Q: What does PBEsol give for orthorhombic Cs₂LiVO₄ [Cmc2₁] ((001) plane strained biaxially by +2%, remaining dimensions unchanged) (remark: doubtful)?
A: The hole effective mass (harmonic mean over directions) is 7.166 m_0.

Task: estimate the LDA result for rhombohedral cadmium metastannate (uniaxially strained by -1.5% along [0001]) (remark: doubtful).
Answer: hole effective mass (harmonic mean over directions) 2.545 m_0

Task: estimate the PBE+D3(BJ) result for orthorhombic ordered W₀.₂₅Mo₀.₇₅S₂ [Imm2] (biaxial ε∥ = +0.5%, (010) plane).
Answer: hole effective mass (harmonic mean over directions) 0.668 m_0, strain energy per atom 0.658 meV atom⁻¹ and avg. in-plane stress (+ = tension) 1.414 GPa

Q: What does PBEsol give for monoclinic ordered Mg₀.₂₅Cd₀.₅Zn₀.₂₅S [Cm]?
A: The hole effective mass (harmonic mean over directions) is 0.402 m_0.